DFT results

When KNaWBr6 (P-31c, No. 163) is calculated with DFT-HSE06, the computed electronic band gap is 1.12 eV.

When NiSbF (Pmmn, No. 59) is calculated with DFT-r2SCAN, the computed electronic band gap is 0.00 eV.

We ran DFT-HSE06 on LiScOSe (I-4m2, No. 119) and found that its computed electronic band gap is 1.83 eV.

We ran DFT-HSE06 on MnV3S6 (P6322) and found that its computed electronic band gap is 0.55 eV.

We ran DFT-HSE06 on KVOBr4 (C2, No. 5) and found that its computed electronic band gap is 1.89 eV.

When MnIn2IO8 (Cmmm, No. 65) is calculated with DFT-HSE06, the computed electronic band gap is 2.45 eV.

We ran DFT-HSE06 on InCrSe3 (Pnma, No. 62) and found that its computed electronic band gap is 1.78 eV.

When BaYZn3CoO7 (Cmc21, No. 36) is calculated with DFT-HSE06, the computed electronic band gap is 2.88 eV.